{"formula": "amorphous InGaZnO4 (cooled at 3 K/ps)", "case": "O vacancy (charge +2)", "xc": "r2SCAN", "remark": "not checked against measurements; a learned potential made the glass; without the cell's charged background, about 0.2 eV higher per unit of positive charge; with the core hole its sign may differ; some sites aren't minima in HSE06; some sites include a lasting rearrangement of the glass", "initial-state O 1s ⟨E_B(with defect) − E_B(without defect)⟩ over the same O atoms within 4 Å of the defect (average of 28 sites) [eV]": 0.19, "minimum over 28 defect sites of the mean initial-state O 1s core-level binding-energy shift of O atoms within 4 Å of the defect, relative to the same atoms without the defect [eV]": -0.21, "initial-state ΔE_B(O 1s) (mean for the defect's O neighbors within 4 Å, referenced to the same atoms in the defect-free cell, highest of 28 sites) [eV]": 0.42}
{"formula": "amorphous SiO2 with 4.1 OH per nm²", "case": "band of the O-H stretch of OH bonded to Si (2 modes per cell) at the reacting site before the step O-H* + SiMe2(NMe2)2 → O-SiMe(NMe2)2* + CH4, 1.5 nm² cell", "xc": "rev-vdW-DF2", "remark": "one small patch, and a learned potential made the glass", "mean length of the bonds involved in the stretch [Å]": 0.970}
{"formula": "a-HfO2 slab with 6.7 surface OH per nm²", "case": "reaction O-H* + HfCl4 → O-HfCl3* + HCl at a full inhibitor layer of butylamine (bound by BuNH2 + OH* → C4H10N* + H2O; 4.2 per nm²), surface cell area 1.19 nm², p = 10 Pa", "xc": "transition-state theory on r²SCAN+rVV10", "remark": "not checked against measurements; from a constrained structure, not a true saddle; one patch of a glass that a learned potential made; the top may be a constrained point on the way into the layer; with estimated vibrations", "lg(r_net / s⁻¹) per site, competing pathways excluded, T = 150 °C": 1.0, "lg(r_net / s⁻¹) per site, competing pathways excluded, T = 250 °C": 0.5, "lg(r_net / s⁻¹) per site, competing pathways excluded, T = 350 °C": 0.2}
{"formula": "Ge-doped tetragonal Hf0.25Zr0.75O2 (P42/nmc) with 3.12% of the cation sites substituted", "case": "zero stress, one Zr24Hf7GeO64 special quasirandom structure (SQS)", "xc": "r²SCAN+rVV10", "mean net Bader charge of Ge [e]": 2.49, "mean net Bader charge of Zr [e]": 2.70, "mean net Bader charge of Hf [e]": 2.74, "mean net Bader charge of O [e]": -1.35}
{"formula": "Ruddlesden–Popper (RP) compound Sr2TiO4", "case": "(001) epilayer with -2% biaxial strain, sp. gr. I4/mmm", "xc": "LDA", "remark": "not checked against measurements", "computed electronic band gap [eV]": 2.12}
{"formula": "β-Ga2O3", "case": "sulfur on the oxygen site paired with a vacancy on the oxygen sublattice, lowest-energy state along the hop path", "xc": "PBEsol", "remark": "not checked against measurements", "V_rel (q = +2, E_F = VBM) [Å3]": 14.5, "defect relaxation volume in charge state +2 at E_F = E_CBM [Å3]": 29.2}
{"formula": "alpha-Al2O3", "sg": "R-3c", "case": "interstitial Mo, charge 0, atom: O with 4 Al at 1.85 to 2.16 Å and 1 Mo at 2.19 Å, 2.2 Å from the defect", "xc": "r2SCAN", "ground-state Bader charge of O [e]": -1.65, "O Bader charge variation ΔQ with respect to the perfect lattice [e]": 0.02}
{"formula": "reaction 3 Mo(CO)6(g) + SiCl4(g) + 2 H2(g) → Mo3Si(s) + 18 CO(g) + 4 HCl(g)", "xc": "r²SCAN+rVV10//rev-vdW-DF2", "remark": "this method missed its lab check, putting depositions too far uphill", "ΔE_el for the reaction [eV]": 17.56, "Δ_rG at 200 °C, p_i = 1 bar for every gas [eV]": 5.51, "Δ_rG at 300 °C, p_i = 1 bar for every gas [eV]": 3.21, "Δ_rG at 400 °C, p_i = 1 bar for every gas [eV]": 0.94}
{"formula": "dissociation of RuO2Br2 into RuO2Br and Br in the gas phase", "xc": "CCSD(T)//ωB97X-D3(BJ)", "remark": "not checked against measurements; some of this molecule's thresholds have a large triples correction", "BDE(0 K) [eV]": 1.91}
{"formula": "zinc oxide (ZnO)", "case": "silver on the zinc site, charge +1, spin 1, about Cs symmetry, nucleus: Zn with 4 O at 1.95 to 2.01 Å, 3.41 Å from the atom with the most spin, mean of 2 alike", "xc": "HSE06", "remark": "the isotropic part lacks core polarization", "zinc-67 hyperfine interaction along the principal axis of weakest coupling [MHz]": -5.03, "intermediate-magnitude principal value of the ⁶⁷Zn hyperfine tensor [MHz]": -5.47, "largest-magnitude principal value of the ⁶⁷Zn hyperfine tensor [MHz]": -7.14}
{"formula": "SiCl2⁻ formation through loss of neutral NCO in DEA to gaseous SiCl2(NCO)", "xc": "r²SCAN-D4//ωB97X-D3(BJ)", "remark": "not checked against measurements", "0 K thermochemical limit for the reaction [eV]": 2.02}
{"formula": "isolated system of one neutral xenon atom and one neutral gold atom", "case": "lowest-lying state found, unrestricted orbitals", "xc": "scalar-relativistic r²SCAN", "net number of unpaired spins at a separation of 1 Å": 1, "net number of unpaired spins at a separation of 1.1 Å": 1, "net number of unpaired spins at a separation of 1.2 Å": 1, "net number of unpaired spins at a separation of 1.3 Å": 1, "net number of unpaired spins at a separation of 1.4 Å": 1, "net number of unpaired spins at a separation of 1.5 Å": 1}
{"formula": "the reaction SiCl2F2* → SiCl2F* + F* on Si-terminated C54-TiSi2(111)", "xc": "RPBE//rev-vdW-DF2", "remark": "DFT didn't follow the whole path; the reactant is unbound in this method, so this means little", "reaction barrier measured from the adsorbed reactant [eV]": 0.96}
{"formula": "cobalt silicide (CoSi2)", "case": "(132) surface plane, fluorite structure, unreconstructed, stoichiometric, vicinal to (111), terraces terminated by a complete Si-Co-Si trilayer, second most stable edge termination in PBEsol at mid-range chemical potentials, lowest-coordinated atom 5-fold Si", "xc": "PBEsol", "remark": "not checked against measurements", "work function [eV]": 4.91}
{"formula": "clean Au(111)", "case": "ordered monolayer of the phosphonic acid C12H27O3P (R-PO(OH)2 → RPO3H* + ½ H2, R = dodecyl), molecular coverage 3.43 nm⁻², 1 per periodic cell", "xc": "rev-vdW-DF2", "remark": "this kind of calculation missed its lab check; such changes were mostly too negative; without the herringbone reconstruction", "work function shift ΔΦ on coating [eV]": -0.81}
{"formula": "antipolar o-ZrO2 (100) film (Pbca, freestanding, 5 cation layers thick)", "case": "indexed with a = 10.1 Å, b = 5.3 Å, c = 5.1 Å, no adsorbates", "xc": "r²SCAN+rVV10", "remark": "not checked against measurements", "parent bulk phase energy with the monoclinic (P21/c) bulk set to zero [meV per cation]": 21.0}